Q: What does r2SCAN meta-GGA give for the (001) surface of zirconium cobalt phosphide Zr4CoP (P4/mcc) (top layer CoP, then 4 Zr)?
A: The workfunction is 4.17 eV.

Q: What does r2SCAN meta-GGA give for the (101) surface of intermetallic Sc6MgIn (P4/mmm) (top layer half a layer of ScMg, then 2 Sc)?
A: The workfunction is 3.08 eV.

Task: estimate the r2SCAN meta-GGA result for the (11-20) surface of Y3Mg3RhCuZn (P-6) (top layer Y, then Y and RhCuZn).
Answer: workfunction 3.01 eV

Task: estimate the r2SCAN+rVV10 result for the (20-1) surface of tin telluride Sn2Te5 (C2/m) (top layer Te, then Te and Sn).
Answer: workfunction 4.84 eV

Task: estimate the r2SCAN meta-GGA result for the (001) surface of BaPd2SbP (I4/mmm) (ending in half a plane of Ba over Pd).
Answer: workfunction 1.40 eV

Task: estimate the r2SCAN meta-GGA result for the (111) surface of pentlandite-type Co8RhS8 (top layer Co, then 4 S).
Answer: workfunction 4.51 eV

Experimentally, Mo2N (phase not stated) has a work function of 5.33 eV.
Task: estimate the r2SCAN meta-GGA result for the (011) surface of molybdenum nitride Mo2N (Pmmn) (top layer Mo, then MoN).
Answer: workfunction 4.34 eV

Q: What does r2SCAN meta-GGA give for the (100) surface of intermetallic CoIr4 (I4/m) (top layer Co, then Ir)?
A: The workfunction is 4.74 eV.

Task: estimate the r2SCAN meta-GGA result for the (0001) surface of zinc molybdenum nitride ZnMoN2 (P6_3mc) (top layer Zn, then N).
Answer: workfunction 4.84 eV

Task: estimate the r2SCAN meta-GGA result for the (001) surface of calcium platinum silicide CaPt2Si2 (P4/nmm) (top layer half a layer of Ca, then Pt).
Answer: workfunction 2.51 eV

Q: What does r2SCAN meta-GGA give for the (210) surface of barium bismuth oxide BaBiO3 (Pm-3m) (top layer BaO, then BiO2)?
A: The workfunction is 3.26 eV.

Q: What does r2SCAN meta-GGA give for the (211) surface of thulium nickel boride TmNiB4 (Pbam) (top layer TmNiB4, then TmNiB4)?
A: The workfunction is 4.08 eV.

Task: estimate the r2SCAN meta-GGA result for the (111) surface of intermetallic MnRu (Pm-3m) (top layer Ru, then Mn).
Answer: workfunction 3.96 eV

Q: What does r2SCAN meta-GGA give for the (100) surface of Ti5AlSb2 (I4/mcm) (ending in Ti over Sb)?
A: The workfunction is 4.19 eV.

Experimentally, ReO3 (Pm-3m) has a work function of 6.75 eV (film, polycrystalline).
Q: What does r2SCAN meta-GGA give for the (110) surface of cubic ReO3 (top layer half a layer of O, then ReO)?
A: The workfunction is 6.42 eV.

Q: What does r2SCAN meta-GGA give for the (100) surface of lithium neodymium germanide Li4Nd3Ge4 (Immm) (top layer Li4Nd3Ge4, then Li4Nd3Ge4)?
A: The workfunction is 3.51 eV.